Relaxed structures from a DFT study of these cases, among others:
- an antiparallel bilayer of GaSe-type AlS in AbbA BaaB stacking; sites lettered from the bottom, anions in capitals
- an antiparallel bilayer of GaSe-type AlS in AbbA CbbC stacking; sites lettered from the bottom, anions in capitals
- an antiparallel bilayer of GaSe-type AlS midway between AbbA BaaB and AbbA CbbC stacking; sites lettered from the bottom, anions in capitals
- an antiparallel bilayer of GaSe-type AlS in AbbA AccA stacking; sites lettered from the bottom, anions in capitals
- an antiparallel bilayer of GaSe-type AlS sliding from AbbA BaaB to AbbA CbbC stacking; sites lettered from the bottom, anions in capitals
- an antiparallel bilayer of GaSe-type AlS with its upper layer shifted 1/6 of the cell's long diagonal from AbbA AccA stacking; sites lettered from the bottom, anions in capitals
- an antiparallel bilayer of GaSe-type AlS with its upper layer shifted 5/12 of the cell's long diagonal from AbbA AccA stacking; sites lettered from the bottom, anions in capitals
- an antiparallel bilayer of GaSe-type AlS with its upper layer shifted 7/12 of the cell's long diagonal from AbbA AccA stacking; sites lettered from the bottom, anions in capitals

They can include metastable forms, forms that only their symmetry keeps from distorting, and reference structures, such as a clean host or a free molecule. Many lattices were held, and may come from another functional.

A free-standing sheet (4 Al and 4 S atoms), relaxed in r2SCAN+rVV10:
8
Lattice="3.0805 -1.7785 0 3.0805 1.7785 0 0 0 27" pbc="T T F"
S 0 0 6.893
Al 2.054 0 7.943
Al 2.054 0 10.532
S 0 0 11.581
S 0 0 15.419
Al 4.107 0 16.468
Al 4.107 0 19.057
S 0 0 20.107

A free-standing sheet (4 Al and 4 S atoms), relaxed in r2SCAN+rVV10 with the layers' lateral shift held:
8
Lattice="3.0805 -1.7785 0 3.0805 1.7785 0 0 0 27" pbc="T T F"
S 0.012 0 7.024
Al 2.065 0 8.074
Al 2.044 0 10.662
S 6.148 0 11.711
S 1.04 0 15.289
Al 5.144 0 16.338
Al 5.123 0 18.926
S 1.015 0 19.976

A free-standing sheet (4 Al and 4 S atoms), relaxed in r2SCAN+rVV10:
8
Lattice="3.0805 -1.7785 0 3.0805 1.7785 0 0 0 27" pbc="T T F"
S 0 0 7.176
Al 2.054 0 8.226
Al 2.054 0 10.814
S 0 0 11.863
S 2.054 0 15.137
Al 0 0 16.186
Al 0 0 18.774
S 2.054 0 19.824

A free-standing sheet (4 Al and 4 S atoms), relaxed in r2SCAN+rVV10 with the layers' lateral shift held:
8
Lattice="3.0805 -1.7785 0 3.0805 1.7785 0 0 0 27" pbc="T T F"
S 6.156 0 7.151
Al 2.049 0 8.201
Al 2.058 0 10.79
S 0.006 0 11.839
S 2.562 0 15.161
Al 0.509 0 16.21
Al 0.518 0 18.799
S 2.572 0 19.849

A free-standing sheet (4 Al and 4 S atoms), relaxed in r2SCAN+rVV10 with the layers' lateral shift held:
8
Lattice="3.0805 -1.7785 0 3.0805 1.7785 0 0 0 27" pbc="T T F"
S 6.16 0 7.127
Al 2.052 0 8.177
Al 2.055 0 10.766
S 0.001 0 11.815
S 3.079 0 15.185
Al 1.025 0 16.234
Al 1.028 0 18.823
S 3.082 0 19.873

A free-standing sheet (4 Al and 4 S atoms), relaxed in r2SCAN+rVV10 with the layers' lateral shift held:
8
Lattice="3.0805 -1.7785 0 3.0805 1.7785 0 0 0 27" pbc="T T F"
S 0.003 0 7.151
Al 2.057 0 8.2
Al 2.051 0 10.79
S 6.157 0 11.838
S 3.598 0 15.162
Al 1.543 0 16.21
Al 1.537 0 18.8
S 3.591 0 19.849

A free-standing sheet (4 Al and 4 S atoms), relaxed in r2SCAN+rVV10:
8
Lattice="3.0805 -1.7785 0 3.0805 1.7785 0 0 0 27" pbc="T T F"
S 0 0 7.178
Al 2.054 0 8.227
Al 2.054 0 10.816
S 0 0 11.865
S 4.107 0 15.135
Al 2.054 0 16.184
Al 2.054 0 18.773
S 4.107 0 19.822

A free-standing sheet (4 Al and 4 S atoms), relaxed in r2SCAN+rVV10 with the layers' lateral shift held:
8
Lattice="3.0805 -1.7785 0 3.0805 1.7785 0 0 0 27" pbc="T T F"
S 6.151 0 7.023
Al 2.044 0 8.073
Al 2.062 0 10.661
S 0.012 0 11.71
S 5.122 0 15.29
Al 3.072 0 16.339
Al 3.09 0 18.927
S 5.144 0 19.977

A free-standing sheet (4 Al and 4 S atoms), relaxed in rev-vdW-DF2:
8
Lattice="3.0885 -1.7832 0 3.0885 1.7832 0 0 0 27" pbc="T T F"
S 0 0 6.911
Al 2.059 0 7.98
Al 2.059 0 10.57
S 0 0 11.64
S 0 0 15.36
Al 4.118 0 16.43
Al 4.118 0 19.02
S 0 0 20.089

A free-standing sheet (4 Al and 4 S atoms), relaxed in rev-vdW-DF2 with the layers' lateral shift held:
8
Lattice="3.0885 -1.7832 0 3.0885 1.7832 0 0 0 27" pbc="T T F"
S 0.014 0 7.03
Al 2.073 0 8.099
Al 2.047 0 10.689
S 6.162 0 11.758
S 1.045 0 15.242
Al 5.16 0 16.311
Al 5.134 0 18.901
S 1.015 0 19.97

A free-standing sheet (4 Al and 4 S atoms), relaxed in rev-vdW-DF2:
8
Lattice="3.0885 -1.7832 0 3.0885 1.7832 0 0 0 27" pbc="T T F"
S 0 0 7.176
Al 2.059 0 8.245
Al 2.059 0 10.835
S 0 0 11.904
S 2.059 0 15.096
Al 0 0 16.165
Al 0 0 18.755
S 2.059 0 19.824

A free-standing sheet (4 Al and 4 S atoms), relaxed in rev-vdW-DF2 with the layers' lateral shift held:
8
Lattice="3.0885 -1.7832 0 3.0885 1.7832 0 0 0 27" pbc="T T F"
S 6.171 0 7.152
Al 2.053 0 8.221
Al 2.064 0 10.811
S 0.006 0 11.88
S 2.568 0 15.12
Al 0.509 0 16.189
Al 0.52 0 18.779
S 2.58 0 19.848

A free-standing sheet (4 Al and 4 S atoms), relaxed in rev-vdW-DF2 with the layers' lateral shift held:
8
Lattice="3.0885 -1.7832 0 3.0885 1.7832 0 0 0 27" pbc="T T F"
S 6.176 0 7.133
Al 2.058 0 8.202
Al 2.061 0 10.792
S 0.001 0 11.861
S 3.088 0 15.139
Al 1.028 0 16.208
Al 1.031 0 18.798
S 3.09 0 19.867

A free-standing sheet (4 Al and 4 S atoms), relaxed in rev-vdW-DF2 with the layers' lateral shift held:
8
Lattice="3.0885 -1.7832 0 3.0885 1.7832 0 0 0 27" pbc="T T F"
S 0.004 0 7.158
Al 2.063 0 8.227
Al 2.056 0 10.817
S 6.172 0 11.886
S 3.609 0 15.114
Al 1.548 0 16.183
Al 1.54 0 18.773
S 3.599 0 19.842

A free-standing sheet (4 Al and 4 S atoms), relaxed in rev-vdW-DF2:
8
Lattice="3.0885 -1.7832 0 3.0885 1.7832 0 0 0 27" pbc="T T F"
S 0 0 7.188
Al 2.059 0 8.257
Al 2.059 0 10.847
S 0 0 11.916
S 4.118 0 15.084
Al 2.059 0 16.153
Al 2.059 0 18.743
S 4.118 0 19.812

A free-standing sheet (4 Al and 4 S atoms), relaxed in rev-vdW-DF2 with the layers' lateral shift held:
8
Lattice="3.0885 -1.7832 0 3.0885 1.7832 0 0 0 27" pbc="T T F"
S 6.165 0 7.028
Al 2.047 0 8.097
Al 2.069 0 10.687
S 0.014 0 11.756
S 5.134 0 15.244
Al 3.078 0 16.313
Al 3.1 0 18.903
S 5.16 0 19.972

A free-standing sheet (4 Al and 4 S atoms), relaxed in optB86b-vdW:
8
Lattice="3.0843 -1.7807 0 3.0843 1.7807 0 0 0 27" pbc="T T F"
S 0 0 6.906
Al 2.056 0 7.979
Al 2.056 0 10.568
S 0 0 11.642
S 0 0 15.358
Al 4.112 0 16.432
Al 4.112 0 19.021
S 0 0 20.094

A free-standing sheet (4 Al and 4 S atoms), relaxed in optB86b-vdW with the layers' lateral shift held:
8
Lattice="3.0843 -1.7807 0 3.0843 1.7807 0 0 0 27" pbc="T T F"
S 0.015 0 7.023
Al 2.07 0 8.095
Al 2.044 0 10.685
S 6.153 0 11.758
S 1.044 0 15.242
Al 5.153 0 16.315
Al 5.126 0 18.905
S 1.014 0 19.977

A free-standing sheet (4 Al and 4 S atoms), relaxed in optB86b-vdW:
8
Lattice="3.0843 -1.7807 0 3.0843 1.7807 0 0 0 27" pbc="T T F"
S 0 0 7.166
Al 2.056 0 8.238
Al 2.056 0 10.828
S 0 0 11.9
S 2.056 0 15.1
Al 0 0 16.172
Al 0 0 18.762
S 2.056 0 19.834

A free-standing sheet (4 Al and 4 S atoms), relaxed in optB86b-vdW with the layers' lateral shift held:
8
Lattice="3.0843 -1.7807 0 3.0843 1.7807 0 0 0 27" pbc="T T F"
S 6.163 0 7.142
Al 2.051 0 8.214
Al 2.062 0 10.804
S 0.006 0 11.876
S 2.564 0 15.124
Al 0.509 0 16.196
Al 0.52 0 18.786
S 2.576 0 19.858

A free-standing sheet (4 Al and 4 S atoms), relaxed in optB86b-vdW with the layers' lateral shift held:
8
Lattice="3.0843 -1.7807 0 3.0843 1.7807 0 0 0 27" pbc="T T F"
S 6.168 0 7.123
Al 2.055 0 8.195
Al 2.058 0 10.785
S 0.001 0 11.858
S 3.084 0 15.142
Al 1.027 0 16.215
Al 1.029 0 18.805
S 3.085 0 19.877

A free-standing sheet (4 Al and 4 S atoms), relaxed in optB86b-vdW with the layers' lateral shift held:
8
Lattice="3.0843 -1.7807 0 3.0843 1.7807 0 0 0 27" pbc="T T F"
S 0.005 0 7.146
Al 2.061 0 8.219
Al 2.053 0 10.809
S 6.163 0 11.882
S 3.604 0 15.118
Al 1.546 0 16.191
Al 1.538 0 18.781
S 3.594 0 19.854

A free-standing sheet (4 Al and 4 S atoms), relaxed in optB86b-vdW:
8
Lattice="3.0843 -1.7807 0 3.0843 1.7807 0 0 0 27" pbc="T T F"
S 0 0 7.175
Al 2.056 0 8.248
Al 2.056 0 10.838
S 0 0 11.911
S 4.112 0 15.089
Al 2.056 0 16.162
Al 2.056 0 18.752
S 4.112 0 19.825

A free-standing sheet (4 Al and 4 S atoms), relaxed in optB86b-vdW with the layers' lateral shift held:
8
Lattice="3.0843 -1.7807 0 3.0843 1.7807 0 0 0 27" pbc="T T F"
S 6.156 0 7.021
Al 2.044 0 8.093
Al 2.067 0 10.683
S 0.014 0 11.756
S 5.126 0 15.244
Al 3.074 0 16.317
Al 3.097 0 18.907
S 5.153 0 19.979

A free-standing sheet (4 Al and 4 S atoms), relaxed in LDA:
8
Lattice="3.0426 -1.7566 0 3.0426 1.7566 0 0 0 27" pbc="T T F"
S 0 0 6.93
Al 2.028 0 8.002
Al 2.028 0 10.575
S 0 0 11.648
S 0 0 15.352
Al 4.057 0 16.425
Al 4.057 0 18.998
S 0 0 20.07

A free-standing sheet (4 Al and 4 S atoms), relaxed in LDA with the layers' lateral shift held:
8
Lattice="3.0426 -1.7566 0 3.0426 1.7566 0 0 0 27" pbc="T T F"
S 0.01 0 7.055
Al 2.038 0 8.127
Al 2.02 0 10.701
S 6.075 0 11.774
S 1.025 0 15.226
Al 5.08 0 16.299
Al 5.062 0 18.873
S 1.005 0 19.945

A free-standing sheet (4 Al and 4 S atoms), relaxed in LDA:
8
Lattice="3.0426 -1.7566 0 3.0426 1.7566 0 0 0 27" pbc="T T F"
S 0 0 7.229
Al 2.028 0 8.301
Al 2.028 0 10.875
S 0 0 11.948
S 2.028 0 15.052
Al 0 0 16.125
Al 0 0 18.699
S 2.028 0 19.771

A free-standing sheet (4 Al and 4 S atoms), relaxed in LDA with the layers' lateral shift held:
8
Lattice="3.0426 -1.7566 0 3.0426 1.7566 0 0 0 27" pbc="T T F"
S 6.079 0 7.201
Al 2.022 0 8.273
Al 2.034 0 10.847
S 0.007 0 11.92
S 2.529 0 15.08
Al 0.501 0 16.153
Al 0.513 0 18.727
S 2.542 0 19.799

A free-standing sheet (4 Al and 4 S atoms), relaxed in LDA with the layers' lateral shift held:
8
Lattice="3.0426 -1.7566 0 3.0426 1.7566 0 0 0 27" pbc="T T F"
S 6.083 0 7.177
Al 2.026 0 8.249
Al 2.031 0 10.824
S 0.002 0 11.897
S 3.04 0 15.103
Al 1.012 0 16.176
Al 1.017 0 18.751
S 3.045 0 19.823

A free-standing sheet (4 Al and 4 S atoms), relaxed in LDA with the layers' lateral shift held:
8
Lattice="3.0426 -1.7566 0 3.0426 1.7566 0 0 0 27" pbc="T T F"
S 0.003 0 7.202
Al 2.032 0 8.273
Al 2.026 0 10.848
S 6.081 0 11.921
S 3.554 0 15.079
Al 1.524 0 16.152
Al 1.518 0 18.727
S 3.546 0 19.798

A free-standing sheet (4 Al and 4 S atoms), relaxed in LDA:
8
Lattice="3.0426 -1.7566 0 3.0426 1.7566 0 0 0 27" pbc="T T F"
S 0 0 7.236
Al 2.028 0 8.308
Al 2.028 0 10.883
S 0 0 11.956
S 4.057 0 15.044
Al 2.028 0 16.117
Al 2.028 0 18.692
S 4.057 0 19.764

A free-standing sheet (4 Al and 4 S atoms), relaxed in LDA with the layers' lateral shift held:
8
Lattice="3.0426 -1.7566 0 3.0426 1.7566 0 0 0 27" pbc="T T F"
S 6.077 0 7.051
Al 2.021 0 8.123
Al 2.035 0 10.696
S 0.009 0 11.77
S 5.062 0 15.23
Al 3.036 0 16.304
Al 3.05 0 18.877
S 5.079 0 19.949

A free-standing sheet (4 Al and 4 S atoms), relaxed in r2SCAN+rVV10 with the layers' lateral shift held:
8
Lattice="3.0805 -1.7785 0 3.0805 1.7785 0 0 0 27" pbc="T T F"
S 3.079 1.766 7.095
Al 2.052 -0.012 8.144
Al 2.055 0.011 10.732
S 3.082 -1.765 11.781
S 3.079 0.431 15.219
Al 1.025 0.434 16.268
Al 1.028 0.457 18.856
S 3.082 0.457 19.905
